Calculated properties

[PET-MAD-S 1.6 (machine-learned potential)] Cd2Zn4S5Se (R3m): lowest Γ-point phonon frequency excluding acoustic modes (imaginary reported as negative) = 28.63 cm⁻¹
[DFT (PBEsol)] Sr2CuIn3 (Cm): lowest Γ-point phonon frequency excluding acoustic modes (imaginary reported as negative) = 59.79 cm⁻¹, dimensionless electron–phonon coupling λ_el-ph = 0.649, electron MFP at 300 K = 4.531 nm
[DFT (PBEsol)] Ba3Au2Zn2As4 (P-3m1), +3% uniaxial strain along [1-100]: lowest Γ-point phonon frequency excluding acoustic modes (imaginary reported as negative) = 31.72 cm⁻¹
[r2SCAN+D3(BJ)] Bi2OS2 (P4/nmm): lowest Γ-point phonon frequency excluding acoustic modes (imaginary reported as negative) = 24.84 cm⁻¹
[WC] Mg6Ga2N (Fm-3m): lowest Γ-point phonon frequency excluding acoustic modes (imaginary reported as negative) = 74.70 cm⁻¹
[DFT-LDA] Pb3SnSe4 (R-3m), -3% biaxial strain in the (0001) plane, other dimensions held: lowest Γ-point phonon frequency excluding acoustic modes (imaginary reported as negative) = 47.95 cm⁻¹
[AM05] BaLu2Se4 (Fd-3m): lowest Γ-point phonon frequency excluding acoustic modes (imaginary reported as negative) = 39.95 cm⁻¹
[DFT (PBEsol)] BeO2 (Pa-3), -1% biaxial strain in the (001) plane: lowest Γ-point phonon frequency excluding acoustic modes (imaginary reported as negative) = 351.1 cm⁻¹, orientationally averaged electronic relative permittivity ε_r,∞ = 3.810, isotropically averaged refractive index n(λ → ∞) = 1.952
[DFT (PBEsol)] chalcostibite CuSbS2, +3.6% uniaxial strain along [100]: lowest Γ-point phonon frequency excluding acoustic modes (imaginary reported as negative) = 33.58 cm⁻¹
[r2SCAN meta-GGA] LaLu3S8 (P1): lowest Γ-point phonon frequency excluding acoustic modes (imaginary reported as negative) = 61.49 cm⁻¹, orientationally averaged electronic relative permittivity ε_r,∞ = 6.396, isotropically averaged refractive index n(λ → ∞) = 2.529
[HSE06 hybrid DFT] YGaAl2N4 (Pmm2), +2.4% uniaxial strain along [010]: lowest Γ-point phonon frequency excluding acoustic modes (imaginary reported as negative) = 137.1 cm⁻¹
[MACE-MPA-0 (machine-learned potential)] D03 Fe3Ge, +2% biaxial strain in the (110) plane: lowest Γ-point phonon frequency excluding acoustic modes (imaginary reported as negative) = 177.1 cm⁻¹
[DFT-LDA] AlB3P2Sb2 (Cmm2), at 6 GPa: lowest Γ-point phonon frequency excluding acoustic modes (imaginary reported as negative) = 100.7 cm⁻¹
[HSE06 hybrid DFT] Ba3InO (Pm-3m): lowest Γ-point phonon frequency excluding acoustic modes (imaginary reported as negative) = 45.50 cm⁻¹
[HSE06 hybrid DFT] RbTlSn2Cl6 (R3), on the lattice of RbTlPb2Cl6: lowest Γ-point phonon frequency excluding acoustic modes (imaginary reported as negative) = 34.34 cm⁻¹
[DFT (PBEsol)] Ta4W (R-3m), -1.5% uniaxial strain along [11-20]: lowest Γ-point phonon frequency excluding acoustic modes (imaginary reported as negative) = 130.0 cm⁻¹